Calculated properties

Crystal & Space group & Case & Method & Remark & Static dielectric constant κ & experiment \\
\hline
NaLa2TaS5O & P1 & - & r2SCAN & - & 24 & - \\
lanthanum copper tin sulfide (LaCuSnS$_{3}$) & #11 & (001)-plane biaxial strain: +1% & r2SCAN & doubtful: it relaxed to a cell whose proportions differ from the given one's by over 8% & 18 & - \\
yttrium gallium aluminum nitride (YGa$_{2}$AlN$_{4}$) & #82 & fixed ScGa$_{2}$AlN$_{4}$ cell & r2SCAN & - & 10 & - \\
Ba$_{3}$As$_{2}$P$_{4}$N$_{8}$O$_{6}$ & #2 & uniaxially strained by -1.2% along [001] & PBEsol & - & 13 & - \\
Na3TeF & Pm-3m & - & PBEsol & - & 11 & - \\
YCd2AsO6 & R3 & on the lattice of YCd2SbO6 & r2SCAN & - & 22 & - \\
Zn4SSe3 & I-42m & +2% uniaxial strain along [001], other dimensions held & PBEsol & - & 10 & - \\
francium copper titanium telluride (Fr$_{2}$Cu$_{2}$TiTe$_{4}$) & #21 & - & PBEsol & doubtful & 11 & - \\
aluminum gallium selenide (AlGaSe$_{5}$) & #82 & - & PBEsol & - & 21 & - \\
HgCs$_{2}$GeSe$_{4}$ & #121 & - & r2SCAN & - & 10 & - \\
potassium sodium zinc hydride (KNa$_{2}$ZnH$_{5}$) & #71 & - & r2SCAN+D4 & - & 13 & - \\
Zn2SiO4 & I-42m & - & AM05+U & - & 6 & Zn2SiO4 (willemite, R-3): static permittivity 6.5 (ceramic, microwave frequency, up to 97% dense, sintered at 1340 C) \\
lithium vanadium fluoride (LiVF$_{6}$) & #12 & - & r2SCAN+D3(BJ) & - & 7 & - \\
CuLiNaPS$_{4}$ & #82 & - & PBEsol & - & 9 & - \\
TeS & #1 & (001)-plane biaxial strain: -3% & r2SCAN & doubtful: it relaxed to a cell whose proportions differ from the given one's by over 8% & 14 & - \\
SrBa$_{2}$H$_{3}$O$_{3}$Br$_{3}$ & #146 & uniaxially strained by +1% along [11$\bar{2}$0] & PBEsol & - & 10 & - \\
lithium aluminum iodide (LiAlI$_{4}$) & #82 & - & r2SCAN & - & 4 & - \\
Zn$_{2}$Be$_{2}$TeS$_{3}$ & #8 & - & PBEsol & - & 9 & - \\
lanthanum palladium arsenide (LaPdAs) & #216 & - & PBEsol & doubtful & 20 & - \\
PtHfSrBaO$_{6}$ & #8 & - & PBEsol & - & 23 & - \\
strontium aluminum sulfide (SrAl$_{2}$S$_{4}$) & #97 & (110)-plane biaxial strain: -1.6% & PBEsol & - & 9 & - \\
strontium gallium oxide (SrGa$_{2}$O$_{4}$) & #227 & fixed SrSc$_{2}$O$_{4}$ cell & r2SCAN & - & 35 & unstrained SrGa2O4 (P21/c): static permittivity 9.2 (ceramic, microwave frequency, sintered at 1275 C) \\
W$_{2}$GaAlLu$_{2}$O$_{12}$ & #147 & - & r2SCAN & - & 15 & - \\
Li2LaYTe4 & P2/m & - & r2SCAN & - & 23 & - \\
K2TlTaSe4 & I-42m & -3.6% biaxial strain in the (001) plane, other dimensions held & PBEsol & - & 13 & - \\
sodium lutetium niobium oxide (NaLu$_{2}$NbO$_{6}$) & #146 & - & PBEsol & - & 15 & - \\
CaSc2ZrO6 & R3 & - & r2SCAN & - & 18 & - \\
LaYCN2O2 & P3m1 & - & PBEsol & - & 13 & - \\
Mg3HgS2Se2 & R3m & - & LDA & doubtful & 9 & - \\
Mg2Sb2S4BrCl & Cm & - & PBEsol & - & 23 & - \\
CsMgAuTe2 & Cmme & - & PBEsol & - & 11 & - \\
cesium lanthanum scandium sulfide (Cs$_{3}$LaSc$_{2}$S$_{6}$) & #8 & - & PBEsol & - & 15 & - \\